Q: What does LC-ωPBE-D3(BJ)/SMD//B3LYP-D4 give for peracetic acid oxidation of the Si-H bond of Si(OH)F2-H in water (3 further explicit waters, etchant at 1 mol/L, multistep oxidation) (remark: this method missed its lab check)?
A: The Gibbs energy of the reactant complex relative to the separated reactants (25 °C) is 22.2 kJ/mol, the Gibbs energy of the first transition state relative to the separated reactants (Si-O forms and H transfer, 25 °C) is 36.6 kJ/mol, the Gibbs energy of the first intermediate relative to the separated reactants (adduct, 25 °C) is 35.8 kJ/mol, the Gibbs energy of the second intermediate relative to the separated reactants (adduct, 25 °C) is 34.2 kJ/mol, the Gibbs energy of the third transition state relative to the separated reactants (Si-O forms, 25 °C) is 52.4 kJ/mol and the Gibbs energy of the third intermediate relative to the separated reactants (adduct, 25 °C) is 23.1 kJ/mol.

Task: estimate the LC-ωPBE-D3(BJ)/SMD//B3LYP-D4 result for the reaction of HF with TiF3–OTi(OH)3 (model compound for TiO2) that cleaves the Ti–O linkage in aqueous solution (3 further explicit waters, etchant at 1 mol/L, a path on which the metal first binds the new group) (remark: this method missed its lab check; includes the metal's uptake of water; the metal may hold too few waters; forms with a further bridge, which can be much lower, were left out).
Answer: Gibbs energy of the reactant complex relative to the separated reactants (25 °C) -12.2 kJ/mol, Gibbs energy of the first transition state relative to the separated reactants (Ti-F forms and 2 H transfers, 25 °C) 14.4 kJ/mol, Gibbs energy of the intermediate relative to the separated reactants (with the bond whole and a new group other than water on the metal, 25 °C) -44.9 kJ/mol and Gibbs energy of the product complex relative to the separated reactants (25 °C) -33.9 kJ/mol

Task: estimate the DLPNO-CCSD(T)/CBS//B3LYP-D4 plus ωB97M-V/SMD solvation result for acid hydrolysis of the Si–C bond in the low-k organosilicate cluster model SiF3-CH3 by aqueous H3O⁺ (1 further explicit water, etchant at 1 mol/L, associative path) (remark: this method missed its lab check; with so few waters the separated reactants lie too high, so the etchant seems too reactive).
Answer: Gibbs energy of the reactant complex relative to the separated reactants (25 °C) 35.9 kJ/mol, Gibbs energy of the intermediate relative to the separated reactants (adduct, 25 °C) 79.1 kJ/mol and Gibbs energy of the second transition state relative to the separated reactants (Si-O forms, Si-C breaks and H transfer, 25 °C) 210.5 kJ/mol

Task: estimate the LC-ωPBE-D3(BJ)/SMD//B3LYP-D4 result for H2O2 oxidation of the Ge–Ge linkage of GeH(OH)2-GeH3 (a molecular model of germanium) in water (3 further explicit waters, etchant at 1 mol/L, multistep oxidation) (remark: this method missed its lab check).
Answer: Gibbs energy of the reactant complex relative to the separated reactants (25 °C) 21.9 kJ/mol, Gibbs energy of the intermediate relative to the separated reactants (adduct, 25 °C) 92.8 kJ/mol, Gibbs energy of the second transition state relative to the separated reactants (Ge-O forms, Ge-Ge breaks and O-O breaks, 25 °C) 162.3 kJ/mol and Gibbs energy of the product complex relative to the separated reactants (25 °C) -356.6 kJ/mol

Q: What does ωB97M-V/SMD//B3LYP-D4 give for the reaction of HBr with In(OH)2(H2O)–OIn(OH)2(H2O) (model compound for In2O3) that cleaves the In–O linkage in aqueous solution (3 further explicit waters, etchant at 1 mol/L, its parts already together, a path on which the metal first binds the new group) (remark: this method missed its lab check; includes the metal's uptake of water; the metal may hold too few waters; forms with a further bridge, which can be much lower, were left out)?
A: The Gibbs energy of the reactant complex relative to the separated reactants (25 °C) is -87.9 kJ/mol, the Gibbs energy of the first transition state relative to the separated reactants (In-Br forms, 25 °C) is -82.5 kJ/mol, the Gibbs energy of the second transition state relative to the separated reactants (In-O breaks, 25 °C) is -87.3 kJ/mol and the Gibbs energy of the product complex relative to the separated reactants (25 °C) is -92.1 kJ/mol.

Q: What does ωB97M-V/SMD//B3LYP-D4 give for the aqueous Si(OSiH3)(OH)2-OSiH3 + OH⁻ reaction (Si–O cleavage, SiO2 cluster model) (3 further explicit waters, etchant at 1 mol/L, associative path) (remark: this method missed its lab check)?
A: The Gibbs energy of the reactant complex relative to the separated reactants (25 °C) is -15.1 kJ/mol, the Gibbs energy of the first transition state relative to the separated reactants (Si-O forms and H transfer, 25 °C) is 38.5 kJ/mol, the Gibbs energy of the intermediate relative to the separated reactants (adduct, 25 °C) is -1.1 kJ/mol, the Gibbs energy of the second transition state relative to the separated reactants (Si-O breaks, 25 °C) is 24.9 kJ/mol and the Gibbs energy of the product complex relative to the separated reactants (25 °C) is -14.8 kJ/mol.

Q: What does PBE0-D3(BJ)/SMD//B3LYP-D4 give for the HF-induced splitting of the Si–N bond in a water-solvated silicon nitride cluster (SiF3-NHSi(OH)3) (3 further explicit waters, etchant at 1 mol/L, associative path) (remark: this method missed its lab check)?
A: The Gibbs energy of the reactant complex relative to the separated reactants (25 °C) is 18.9 kJ/mol, the Gibbs energy of the first transition state relative to the separated reactants (Si-F forms and H transfer, 25 °C) is 27.6 kJ/mol, the Gibbs energy of the first intermediate relative to the separated reactants (adduct, 25 °C) is -6.2 kJ/mol, the Gibbs energy of the second transition state relative to the separated reactants (H transfer, 25 °C) is 2.0 kJ/mol, the Gibbs energy of the second intermediate relative to the separated reactants (adduct, 25 °C) is -24.2 kJ/mol and the Gibbs energy of the third transition state relative to the separated reactants (Si-O forms, 25 °C) is -12.2 kJ/mol.

Task: estimate the ωB97M-V/SMD//B3LYP-D4 result for the acidic hydrolysis of the SiC or SiCO cluster model SiF3-CH2SiH3 at its Si–C bond by H3O⁺ in the aqueous phase (3 further explicit waters, etchant at 1 mol/L, associative path) (remark: this method missed its lab check; probably too high, as the hydronium must stay beside the bond).
Answer: Gibbs energy of the reactant complex relative to the separated reactants (25 °C) 38.1 kJ/mol, Gibbs energy of the intermediate relative to the separated reactants (adduct, 25 °C) 65.2 kJ/mol, Gibbs energy of the second transition state relative to the separated reactants (Si-O forms, Si-C breaks and 3 H transfers, 25 °C) 182.1 kJ/mol and Gibbs energy of the product complex relative to the separated reactants (25 °C) -22.4 kJ/mol